Task: estimate the DFT-r2SCAN result for the HfO (10-11) surface (space group No. 189).
Answer: surface energy 1.65 J/m²

Q: What does r²SCAN+rVV10 give for the MgAg2GeTe4 (011) surface (space group No. 7)?
A: The surface energy is 0.31 J/m².

Task: estimate the DFT-r2SCAN result for the Sn8Si4TeSe5S10 (-111) surface (space group No. 1).
Answer: surface energy 0.17 J/m²

Task: estimate the r²SCAN+rVV10 result for the AgSi2As3 (110) surface (space group No. 36).
Answer: surface energy 0.64 J/m²

Task: estimate the DFT-PBEsol result for the GaSc2GeO2 (101) surface (space group No. 123).
Answer: surface energy 1.00 J/m²

Q: What does DFT-r2SCAN give for the ScAs (20-21) surface (space group No. 187)?
A: The surface energy is 1.03 J/m².

Task: estimate the r²SCAN+rVV10 result for the NF3 (30-31) surface (space group No. 186).
Answer: surface energy 0.09 J/m²

Task: estimate the r²SCAN+rVV10 result for the (10-14) surface of Mg5Zn2Se7 (space group P3m1) (remark: may be polar).
Answer: surface energy 0.61 J/m²

Q: What does DFT-PBEsol give for the RuFe4Si5 (10-17) surface (space group No. 166) (no spin)?
A: The surface energy is 2.16 J/m².

Task: estimate the r²SCAN+D4 result for the Th2CH2 (0001) surface (space group No. 164).
Answer: surface energy 0.94 J/m²

Q: What does DFT-r2SCAN give for the (0001) surface of KNbTe2 (space group P63/mmc)?
A: The surface energy is 0.45 J/m².

Task: estimate the r²SCAN+U result for the (013) surface of MgNiMnF6 (space group Pna21).
Answer: surface energy 0.71 J/m²

Task: estimate the DFT-r2SCAN result for the WTaSi4 (103) surface (space group No. 129).
Answer: surface energy 2.24 J/m²

Task: estimate the DFT-r2SCAN result for the SnPtRuZrHfTe (112) surface (space group No. 25) (remark: may be polar).
Answer: surface energy 1.62 J/m²

Q: What does DFT-PBEsol give for the (01-13) surface of Zn2ZrTiN4 (space group P3m1) (remark: may be polar)?
A: The surface energy is 1.28 J/m².

Task: estimate the DFT-r2SCAN result for the Co7Mn2Ge3 (001) surface (space group No. 139).
Answer: surface energy 2.08 J/m²

Q: What does DFT-r2SCAN give for the (110) surface of Cs2Se2S (space group Pmc21)?
A: The surface energy is 0.15 J/m².

Q: What does DFT-r2SCAN give for the TiAlBiCaO6 (010) surface (space group No. 7)?
A: The surface energy is 1.08 J/m².

Q: What does r²SCAN+rVV10 give for the PdSiS3 (20-3) surface (space group No. 12)?
A: The surface energy is 0.18 J/m².

Task: estimate the DFT-r2SCAN result for the Al2GaP3 (001) surface (space group No. 38) (remark: may be polar).
Answer: surface energy 1.00 J/m²

Task: estimate the DFT-r2SCAN result for the (101) surface of Tb4Ga2O9 (space group P21/c) (another cut).
Answer: surface energy 0.95 J/m²

Task: estimate the DFT-r2SCAN result for the (331) surface of NiAlGe (space group F-43m) (no spin).
Answer: surface energy 1.54 J/m²

Q: What does DFT-r2SCAN give for the FeMn3 (012) surface (space group No. 47)?
A: The surface energy is 1.92 J/m².

Task: estimate the DFT-r2SCAN result for the (100) surface of MgSc2O4 (space group Fd-3m) (remark: may be polar).
Answer: surface energy 1.98 J/m²

Task: estimate the DFT-r2SCAN result for the (100) surface of ZnCrTe2 (space group I-42d).
Answer: surface energy 0.36 J/m²

Task: estimate the r²SCAN+rVV10 result for the CdTe (111) surface (space group No. 205).
Answer: surface energy 0.39 J/m²

Task: estimate the DFT-r2SCAN result for the (0001) surface of Mg2HfZr3N6 (space group P63/mmc).
Answer: surface energy 2.13 J/m²

Q: What does DFT-r2SCAN give for the Th2CF2 (0001) surface (space group No. 164)?
A: The surface energy is 0.29 J/m².

Task: estimate the DFT-r2SCAN result for the (011) surface of AgBi3O6 (space group P21/c) (remark: may be polar).
Answer: surface energy 0.64 J/m²

Task: estimate the DFT-r2SCAN result for the CdNaSb (101) surface (space group No. 62).
Answer: surface energy 0.41 J/m²

Q: What does DFT-r2SCAN give for the Lu2PtB3C3Bi (10-17) surface (space group No. 146)?
A: The surface energy is 1.39 J/m².

Task: estimate the DFT-r2SCAN result for the (101) surface of MgAl2Te4 (space group I-4) (remark: may be polar).
Answer: surface energy 0.41 J/m²